Computed values

With RPBE, we obtain for Mo diffusion along the (11-22)[1-100] symmetric tilt grain boundary in hcp Ru (remark: the same calculation in r2SCAN missed its lab check) a segregation energy from its most stable site in bulk Ru (negative if bound) of -0.14 eV. With rev-vdW-DF2 on r²SCAN+rVV10 geometries, we obtain for one triplet O2 molecule in amorphous phase of TiO<sub>2</sub> (closest guest–host pair O···O at 2.00 Å, in one cell's bottleneck centred 1.75 Å from the nearest atom of the glass without the guest) (remark: not checked against measurements; a learned potential made the glass; bonds of the glass change; the search can miss sites where the gas takes an electron or reacts; what the saddle joins is unconfirmed; the gas is partly an ion, which semilocal DFT favours; some of the gas's spin passes to the glass; a lower path may be missing; the top is approximate, as no saddle converged) a barrier to permeation (highest point of the easiest path through the glass, relative to the free gas) of 3.48 eV and a barrier to diffusion (highest point of the easiest path through the glass, relative to the lowest site) of 2.50 eV. With RPBE//r²SCAN+rVV10, we obtain for the reaction 1/2 O2(g) → O(surface) on Ge(111) with a full Cl monolayer, one per outermost Ge, plus 1.6 adsorbed O per nm² (periodic surface cell, 1.25 nm² in area) (remark: r2SCAN+rVV10 missed its lab check on metals; a rebuilt layer, which a real surface needn't reach) a mean reaction energy (from zero up to this coverage) of -1.29 eV and a mean reaction energy (from 0.8 per nm² up to this coverage) of -1.70 eV. Calculations on a Ga atom (bonded to 4 O; 3.95 Å from the defect) at an O vacancy (charge 0; the missing O was bonded to 3 Ga; nearest metals Ga at 1.5 Å, Ga at 1.5 Å, Ga at 2.0 Å, Ga at 3.2 Å and Zn at 3.3 Å) in amorphous gallium zinc oxide with an atomic Ga:Zn ratio of 5:1 with r²SCAN (remark: such values missed their lab check; a learned potential made the glass) yield a quadrupole coupling C_Q of ⁷¹Ga of -22.2 MHz and a field-gradient asymmetry η of 0.81. Calculations on the Sn<sub>Si</sub>–Al<sub>Si</sub> pair in quartz (SiO<sub>2</sub>) (No. 154) (charge 0, spin 1/2, about C1 symmetry, nucleus: Si with 4 O at 1.60 to 1.62 Å, 4.62 Å from the atom with the most spin) with r²SCAN on HSE06 geometries (remark: HSE06, which gave the structure, may spread the hole too far; the isotropic part lacks core polarization) yield an isotropic ²⁹Si hyperfine coupling a of 0.75 MHz and an axial ²⁹Si hyperfine coupling b (A∥ = a + 2b) of -0.10 MHz. Calculations on an isolated S atom on suspended monolayer h-BN with one B monovacancy with HSE06-D3(BJ) on r²SCAN+rVV10 geometries (remark: r2SCAN+rVV10 missed the one such barrier measured; only between two bound sites, not for getting free; leaving the opening costs more; partly strain, at r2SCAN+rVV10's lattice constant) yield a barrier to pass through the sheet from where it lands of 2.65 eV. Calculations on an isolated TiO<sub>2</sub>(101) slab of 6 cation layers cleaved from bulk anatase (I41/amd) (2×1, bare, 1 Ge for Ti per cell (39 Å²), dopants in the topmost cation layer) with r²SCAN on r²SCAN+rVV10 geometries (remark: the same calculation in r2SCAN+rVV10 missed its lab check) yield a segregation energy from the film's middle (negative if favorable) of 0.089 eV per Ge. Calculations on an ordered monolayer of the phosphonic acid C8H19O3P (R-PO(OH)2 → RPO3H* + ½ H2, R = octyl) on bare Rh(111) (3.22 molecules per nm², 1 per cell) with optB88-vdW on rev-vdW-DF2 geometries (remark: not checked against measurements; noisy by about 0.05 eV) yield a work function of the uncoated surface of 5.47 eV. Calculations on an O atom (bonded to 2 Ga and 1 Zn; 2.63 Å from the defect) at an O vacancy holding two H (charge 0; as two H on metals; the missing O was bonded to 2 Ga and 1 Zn; nearest metals Ga at 1.8 Å, Zn at 2.0 Å, Zn at 3.0 Å, Zn at 3.1 Å and Ga at 3.2 Å) in amorphous gallium zinc oxide with an atomic Ga:Zn ratio of 1:1 with r²SCAN (remark: not checked against measurements; a learned potential made the glass; includes a lasting rearrangement of the glass; with the core hole its sign may differ) yield an initial-state O 1s binding-energy shift (relative to its element's mean in the defect-free film) of -0.17 eV and an initial-state O 1s binding-energy shift (relative to the same atom without the defect) of -0.18 eV. With G0W0@ωB97X-D3(BJ)//ωB97X-D3(BJ), we obtain for gaseous SnCl2(AsH3) (name: (arsine)dichlorotin) (remark: not checked against measurements) a binding energy of occupied level 2 (counted from the highest, with levels of like energy grouped) of 10.6 eV, a binding energy of occupied level 3 (counted from the highest, with levels of like energy grouped) of 10.7 eV, a binding energy of occupied level 4 (counted from the highest, with levels of like energy grouped) of 11.1 eV, a binding energy of occupied level 5 (counted from the highest, with levels of like energy grouped) of 11.6 eV, a binding energy of occupied level 6 (counted from the highest, with levels of like energy grouped) of 12.2 eV and a binding energy of occupied level 7 (counted from the highest, with levels of like energy grouped) of 12.2 eV. With ωB97M-V/SMD//B3LYP-D4, we obtain for Si-Si bond cleavage in SiF<sub>3</sub>-Si(OH)<sub>3</sub> (a cluster model of silicon) by HF in aqueous solution (3 added explicit waters, c(etchant) = 1 mol/L, along the associative path) (remark: this method missed its lab check; in ωB97M-V/SMD it lies below a neighboring minimum, so is no barrier from that side) a Gibbs energy of the third transition state relative to the separated reactants (H transfer, 25 °C) of 58.2 kJ/mol. With HISS, we obtain for near-interface C_O with added F in a-SiO<sub>2</sub>/a-InGaZnO<sub>4</sub> (model 2) (3.7 Å into the a-InGaZnO<sub>4</sub> from interface 1) (remark: one site in one model; one charge is only metastable; the glass itself may hold the carrier; includes a wider rearrangement of the stack; an unsure charge correction; the same calculation in HSE06 missed its lab check) a transition level above valence band of amorphous InGaZnO4 (+3/+1) of 3.70 eV. Calculations on the V<sub>O</sub>–V<sub>O</sub> pair in monoclinic HfO<sub>2</sub> (No. 14) (on O bonded to 3 Hf at 2.08 Å on average and O bonded to 3 Hf at 2.08 Å on average, magnetization 1 μB per cell at charge +3 and 0 μB per cell at charge +2) with HISS (remark: the pair isn't bound at some charges; this method missed its lab check) yield a transition level above valence band (+3/+2) of 3.91 eV and a transition level below conduction band (+3/+2) of 2.67 eV. Calculations on the Mg<sub>Si</sub>–C<sub>Si</sub> pair in 4H-SiC (4H polytype, charge -1, spin 1/2, on the quasi-cubic site of Si and the quasi-cubic site of Si, about C1 symmetry, nucleus: C with 4 Si at 1.88 to 1.90 Å, 2.91 Å from the atom with the most spin) with HSE06 yield a principal ¹³C hyperfine value (smallest in size) of 7.76 MHz, a principal ¹³C hyperfine value (middle in size) of 7.99 MHz, a principal ¹³C hyperfine value (largest in size) of 21.9 MHz and a core-polarization part of the isotropic ¹³C hyperfine coupling of -4.80 MHz. With r²SCAN+rVV10//rev-vdW-DF2, we obtain for the reaction Pt(CH3)2(CO)2* → Pt(CH2)(CH3)(CO)2* + H* on Si-terminated PtSi(011) (axes b < a < c) precovered with 5.7 I per nm² (1.58 nm² cell) (remark: the same calculation in rev-vdW-DF2 missed its lab check on clean surfaces' barriers; the surface itself rearranges; it binds differently on the clean surface) an energy of the transition state less that on the clean surface, both relative to the gas of 3.06 eV. With LAK on r²SCAN geometries, we obtain for a Zn atom (neighbours O at 1.91, 1.91 and 2.15 Å; nearest metal Ga at 2.78 Å; 1.67 Å from the defect) at an O vacancy holding one H (charge 0; as H on metal; the missing O was bonded to 1 In, 1 Ga and 1 Zn; nearest metals Zn at 1.7 Å, Ga at 1.8 Å, In at 2.3 Å, Zn at 3.4 Å and Zn at 3.5 Å) in amorphous mixed oxide of indium, gallium and zinc in the atomic proportions 5:1:6 (remark: a learned potential made the glass; it may ionize in a larger cell; this form is never the stable one in HSE06) a net s spin on the atom (in its PAW sphere) of 0.027 electrons, a net p spin on the atom (in its PAW sphere) of 0.042 electrons and a net d spin on the atom (in its PAW sphere) of 0.017 electrons. With rev-vdW-DF2//r²SCAN+rVV10, we obtain for the reaction SnH3* + H* → SnH2* + H2(g) (elimination from an adsorbed fragment; the group's H leaves with the other site's H) at two bonded surface atoms (Ge-SnH3 and Ge-H) on otherwise hydrogen-covered (110) surface of silicon (simulation box cross-sectional area: 1.25 nm2) (remark: not checked against measurements) a reaction energy (to the separated products, at the best site found) of 1.06 eV. Calculations on an O atom (bonded to 2 In and 2 Zn; 3.08 Å from the defect) at an O vacancy (charge +2; the missing O was bonded to 3 In and 1 Zn; nearest metals In at 2.0 Å, Zn at 2.2 Å, In at 2.4 Å, In at 2.5 Å and In at 3.5 Å) in amorphous In-Zn oxide (In:Zn = 1:1) with r²SCAN (remark: not checked against measurements; a learned potential made the glass; without the cell's charged background, about 0.2 eV higher per unit of positive charge; with the core hole its sign may differ) yield an initial-state O 1s binding-energy shift (relative to its element's mean in the defect-free film) of 0.16 eV and an initial-state O 1s binding-energy shift (relative to the same atom without the defect) of 0.07 eV. With r²SCAN, we obtain for ZrN (No. 225) (tensile axis [111], superimposed isotropic tension held at 2 GPa, remaining stresses relaxed, with the hydrostatically expanded crystal as the stress and strain reference) a volume change (at 1% tensile strain) of 0.4 %, a volume change (at 2.5% tensile strain) of 1.1 %, a volume change (at 5% tensile strain) of 2.3 %, a volume change (at 7.5% tensile strain) of 3.5 %, a volume change (at 10% tensile strain) of 4.9 % and a volume change (at 12.5% tensile strain) of 6.4 %. Calculations on Ge<sub>Al</sub> in ordered Ga<sub>0.25</sub>Al<sub>0.75</sub>P (No. 215) (chemically ordered alloy) with HSE06 + a hydrogenic model with r²SCAN's band mass (remark: this method missed its lab check) yield a transition level above valence band (+1/0) of 2.16 eV and a transition level below conduction band (+1/0) of 0.15 eV. With HSE06 on r²SCAN geometries, we obtain for Co dopant on the C lattice site at the Shockley partial with 90° between its line and Burgers vector in C (No. 227) (Burgers vector 1/6⟨112⟩, line along ⟨110⟩, glide plane (111), core structure: glide set, with the double-period reconstruction, one defect per 10.1 Å of line) (remark: the same calculation in r2SCAN missed its lab check in Si) a binding energy to the dislocation (positive if they attract, Fermi level 0.01 eV above the valence band) of 1.98 eV and a binding energy to the dislocation (positive if they attract, Fermi level 4.81 eV above the valence band) of 5.02 eV. With r²SCAN+rVV10 on rescaled r²SCAN geometries, we obtain for Ar bound to the Ti vacancy in TiC (No. 225) (Ar at Ti vacancy, 5 Ti and 9 C neighbours, host C displaced off lattice sites, vacancy formation included, Ar gas and elemental Ti references) (remark: not checked against measurements) a solution energy (without zero-point energy) of 11.20 eV and a solution energy (with zero-point energy from r2SCAN) of 11.25 eV. Calculations on the W interstitial defect in hydrogenated a-C with 36 at.% H (energetically preferred site of each cell, arithmetic mean over cells) with DD-PBE0 on r²SCAN geometries (remark: not checked against measurements; the glass is a bond-switching model; an electronic state is unsure; inside a band) yield a transition level above valence band (+2/+1) of -0.40 eV. Calculations on the aqueous reaction HCl + Sc(OH)2(NHScCl2(H2O))(H2O) → Sc(OH)2(NH2)(H2O) + ScCl3(H2O) (undissociated molecules at 1 mol/L in pure water, no explicit solvent) with ωB97M-V/SMD//B3LYP-D4 (remark: checked against only a few measurements) yield a Gibbs energy of reaction at 25 °C of -87.2 kJ/mol and an electronic energy of reaction of -79.1 kJ/mol. Calculations on the reaction Zn-O + NH3 → Zn-NH2 + H-O of one molecule with one Zn-O bond in amorphous phase of ZnSnO<sub>3</sub> (lowest-lying among such bonds considered) with rev-vdW-DF2 on r²SCAN+rVV10 geometries (remark: barely checked against measurements; a learned potential made the glass; probably about 0.2 eV too low, to judge by coupled cluster on molecules; the search is unsure in glasses with a metal; the energy may include a settling of the glass; a higher saddle may lie on the way) yield a transition-state energy (relative to the free gas and the empty glass) of 1.11 eV. With BEEF-vdW on rev-vdW-DF2 geometries, we obtain for an ordered monolayer of the sulfonic acid C6H6O3S (R-SO3H → RSO3* + H*, R = phenyl, H* on a surface anion) on bare tetragonal SrTiO3(001), TiO2-ended (packing density 4.95 molecules/nm², 3 per supercell) (remark: this kind of calculation missed its lab check; such changes were mostly too negative) a change in work function on coating (the step in the vacuum level, with no band bending) of -0.82 eV. Calculations on WCl<sub>5</sub>(g) + 5/2 SiH<sub>4</sub>(g) → W(s) + 5/2 SiCl<sub>2</sub>(g) + 5 H<sub>2</sub>(g) with rev-vdW-DF2 (remark: this method missed its lab check, putting depositions too far uphill) yield an electronic reaction energy of 0.21 eV, a reaction free energy with each gas at 1 bar (200 °C) of -2.49 eV, a reaction free energy with each gas at 1 bar (300 °C) of -3.00 eV and a reaction free energy with each gas at 1 bar (400 °C) of -3.51 eV. Calculations on Ga on Al's site next to Zr on Al's site in alpha-Al2O3 (R-3c) (in its lowest form at each charge) with DD-r²SCAN (remark: not checked against measurements) yield a transition level above valence band (+1/-1) of 7.40 eV, a pressure coefficient of the transition level's height above the valence band (+1/-1) of 26 meV/GPa and a pressure coefficient of the transition level's depth below the conduction band (+1/-1) of 24 meV/GPa. Calculations on interstitially incorporated Ga in amorphous Ti<sub>47</sub>N<sub>33</sub>O<sub>20</sub> (initially placed in the largest voids and relaxed, averaged over sites) with r²SCAN (remark: this method missed its lab check; a learned potential made the glass; the glass settled further at some sites; some hops end in hardly any well; single hops understate the barrier to diffusion) yield a barrier of the easiest single hop of 1.03 eV and a solution energy at the easiest hop's saddle (against bulk Ga) of 2.53 eV. Calculations on an O atom (bonded to 3 Zn; to 4 Zn without the defect; 3.32 Å from the defect) at interstitial H (charge -1; as H on metal; nearest metals Zn at 1.7 Å, Zn at 1.7 Å, Ga at 2.9 Å, Zn at 3.2 Å and Zn at 3.2 Å) in amorphous gallium zinc oxide with an atomic Ga:Zn ratio of 1:5 with LAK on r²SCAN geometries (remark: such values missed their lab check; a learned potential made the glass; usually not the lowest form at this charge) yield a quadrupole coupling C_Q of ¹⁷O of 3.91 MHz. With HSE06, we obtain for the Zn<sub>Ga</sub>–B<sub>Ga</sub> pair in GaN (ground-state configuration in each charge state) (remark: not checked against measurements) a relaxation volume (charge -1, Fermi level at the valence band top) of -11.6 Å³, a relaxation volume (charge -1, Fermi level at the conduction band bottom) of -17.7 Å³, a slope of the formation energy with tensile biaxial strain in the (001) plane (charge -1, Fermi level at the valence band top) of 240 meV/%, a slope of the formation energy with tensile strain under uniaxial stress along [100] (charge -1, Fermi level at the valence band top, minimum over orientations) of 68 meV/% and a slope of the formation energy with tensile strain under uniaxial stress along [100] (charge -1, Fermi level at the valence band top, maximum over orientations) of 91 meV/%. With RPBE//r²SCAN+rVV10, we obtain for the etch reaction HfF4(s) + 3 iPrOH(g) → HfF(OiPr)3(g) + 3 HF(g) of bulk solid HfF<sub>4</sub> (C2/c) (remark: only r2SCAN+rVV10 has a lab check's verdict) an overall reaction energy per atom removed of 2.04 eV.